HSE06 predicts that substitutional bismuth on the tin site in Ag₆InSn intermetallic (P6̄m2, No. 187) (on 1 of 6 sublattice sites) has a substitution energy of 0.3 eV.

HSE06 predicts that zirconium titanium vanadium nitride (Zr₂TiV₃N₈) (Cm, No. 8) (remark: doubtful: the cell and its end members may not have kept one structure) has a mixing energy relative to ZrTi₂N₄ and ZrV₂N₄ in the Cmcm structure of -16.85 meV per atom.

HSE06 gives the (110) surface of CuIn3 (P21/m) (10.6 Å film) (remark: doubtful: it includes the strain energy of another functional's geometry) a surface energy σ of 0.6 J m-2.

r²SCAN predicts that the (010) surface of gadolinium niobium oxide (GdNbO₄) (C2/c, No. 15) (slab thickness = 5.5 Å) has a magnetization M of 1.2 μ_B/atom.